First-principles data

Within WC, a (110) slab of 3C-GaP (t_film = 11.7 Å) (remark: doubtful: it includes the strain energy of another functional's geometry) is found to have a surface energy of 0.91 J/m^2. Experiment gives the (110) surface of GaP (F-43m) a surface energy of 1.9 J/m² (zinc-blende, (110) face).